Crystal, Space group, System, Functional, min. Be-N distance at max. stress (neighbors defined at zero strain) [Å], Maximum Be–N bond length at peak stress (bonds as defined in the unstrained crystal) [Å], min. Ga-N distance at max. stress (neighbors defined at zero strain) [Å], Maximum Ga–N bond length at peak stress (bonds as defined in the unstrained crystal) [Å]
gallium mononitride, "P6_3mc, hexagonal", "ordered alloy formed by replacing 1 out of every 8 Ga atoms with Be, wurtzite phase, neutral Ga7BeN8 cell with P3m1 symmetry, under uniaxial tensile stress in the [0001] direction", r2SCAN meta-GGA, 1.79, 2.22, 1.93, 2.06